Simulation summary

AlB2-type ZrB2 (space group P6/mmm), dilute Mg solute / DFT (r2SCAN) / heat of solution of Mg -0.46 eV / heat of solution of Mg at saturation 0.08 eV / change of volume by one atom of Mg -1.8 Å³
ZrTi5C3 (space group C2/m, no. 12), dilute Mg dopant / DFT (r2SCAN) / heat of solution of Mg 1.66 eV / heat of solution of Mg at saturation 1.70 eV / change of volume by one atom of Mg -3.7 Å³
Co2N (space group Pnnm, no. 58), dilute Mg dopant / DFT (r2SCAN) / heat of solution of Mg -1.00 eV / heat of solution of Mg at saturation 0.53 eV / change of volume by one atom of Mg 4.7 Å³
Co3Ir (space group Pm-3m, no. 221), dilute Mg dopant / DFT (r2SCAN) / heat of solution of Mg -0.10 eV / heat of solution of Mg at saturation 1.14 eV / change of volume by one atom of Mg 4.0 Å³
Ta2Nb3C4 (space group C2/m, no. 12), dilute Mg dopant / DFT (r2SCAN) / heat of solution of Mg 0.95 eV / heat of solution of Mg at saturation 0.95 eV / change of volume by one atom of Mg 1.7 Å³